Calculated properties

We ran PBE+D3(BJ) on kochkarite (Bi4PbTe7) ((0001)-plane biaxial strain: +1.5%) (remark: doubtful: the gap is so narrow that the bands may be inverted) and found that its hole effective mass mh* harmonically averaged over directions is 0.071 m₀. We ran DFT-PBEsol on SnGeSi2O8 (Immm) and found that its hole effective mass mh* harmonically averaged over directions is 1.343 m₀. Measurements on AlAs (F-43m) find a shear modulus of 42.4 GPa and a Young's modulus of 116 GPa. We ran DFT-PBEsol on wurtzite aluminum arsenide and found that its hole effective mass mh* harmonically averaged over directions is 0.284 m₀, its Hill-averaged shear modulus GH is 38.00 GPa, its aggregate Young's modulus Y (VRH) is 97.02 GPa, its elastic constant C11 is 128.4 GPa and its elastic constant C12 is 50.69 GPa. When VTaSc2O8 (I-4) (+3% biaxial (001) strain at constant perpendicular cell length) is calculated with r2SCAN+rVV10, the hole effective mass mh* harmonically averaged over directions is 2.257 m₀, the energy relative to the unstrained structure is 26.40 meV atom⁻¹ and the average in-plane normal stress (+ tensile, − compressive) is 12.17 GPa. When SnGeTi2O8 (P3) (under 6 GPa pressure) is calculated with GLLB-SC, the hole effective mass mh* harmonically averaged over directions is 3.388 m₀. We ran DFT-PBEsol on Zr2PbBaO6 (Pm) and found that its hole effective mass mh* harmonically averaged over directions is 0.695 m₀. As measured, unstrained SiC (6H, P63mc) has a hole mass of 1 m_e. When 6H-silicon carbide (-0.5% strain applied along the [11-20] axis) is calculated with GFN1-xTB (tight binding), the hole effective mass mh* harmonically averaged over directions is 0.887 m₀, the energy relative to the unstrained structure is 0.310 meV atom⁻¹ and the σ (uniaxial, tension positive) is -1.760 GPa. When HfZr3O8 (Pmm2) (uniaxial strain ∥ [100]: +1.5%, transverse dimensions constant) is calculated with DFT-PBEsol (remark: doubtful), the hole effective mass mh* harmonically averaged over directions is 1.583 m₀. When PtSr4O6 (R-3c) is calculated with BLYP (remark: doubtful), the hole effective mass mh* harmonically averaged over directions is 1.522 m₀. We ran DFT-PBE on Mg5S4Se (R3m) and found that its hole effective mass mh* harmonically averaged over directions is 0.728 m₀. We ran r2SCAN+rVV10 on B2NP (P-6m2) and found that its hole effective mass mh* harmonically averaged over directions is 0.126 m₀. We ran DFT-PBEsol on NaGaO2 (R-3m) (remark: doubtful) and found that its hole effective mass mh* harmonically averaged over directions is 1.329 m₀. When MgCdSe2 (Cm) is calculated with DFT (LDA), the hole effective mass mh* harmonically averaged over directions is 0.309 m₀. We ran rSCAN on MgGeSSe (R3m) and found that its hole effective mass mh* harmonically averaged over directions is 0.699 m₀. We ran DFT-PBE on Ba3HfTi2O9 (Pmm2) (+2.4% biaxial strain in the (100) plane) (remark: doubtful) and found that its hole effective mass mh* harmonically averaged over directions is 1.392 m₀ and its energy relative to the unstrained structure is 10.82 meV atom⁻¹. We ran DFT-PBE on TaScCa2O6 (Pmm2) (remark: doubtful) and found that its hole effective mass mh* harmonically averaged over directions is 1.602 m₀. When KO3Cl (Pnma) (applied [001]–[100] shear of +2.25%) is calculated with DFT-PBE (remark: doubtful), the hole effective mass mh* harmonically averaged over directions is 7.458 m₀. When ZrCdO2Br2 (P4mm) is calculated with DFT (LDA) (remark: doubtful), the hole effective mass mh* harmonically averaged over directions is 1.622 m₀. When YGa2Al3N6 (P3m1) is calculated with GLLB-SC, the hole effective mass mh* harmonically averaged over directions is 1.266 m₀. We ran PBE+D3(BJ) on HfF2I2 (Cmmm) (at 1 GPa) and found that its hole effective mass mh* harmonically averaged over directions is 0.668 m₀. We ran DFT-PBE on rutile GeO2 (P42/mnm) (-1% biaxial strain in the (001) plane) and found that its hole effective mass mh* harmonically averaged over directions is 1.298 m₀, its energy relative to the unstrained structure is 2.197 meV atom⁻¹ and its average in-plane normal stress (+ tensile, − compressive) is -3.287 GPa. We ran DFT-PBE on Ti2PbSrO6 (P4/mmm) ((001)-plane biaxial strain: -2%) (remark: doubtful) and found that its hole effective mass mh* harmonically averaged over directions is 1.428 m₀. When HZO (HfZrO4) (Pmmn) (under 4.5 GPa pressure) is calculated with DFT-PBEsol (remark: doubtful), the hole effective mass mh* harmonically averaged over directions is 1.134 m₀. We ran DFT-PBEsol on CSiO4 (I41md) (-1.2% uniaxial strain along [110]) and found that its hole effective mass mh* harmonically averaged over directions is 1.997 m₀, its energy relative to the unstrained structure is 0.440 meV atom⁻¹ and its σ (uniaxial, tension positive) is -1.064 GPa.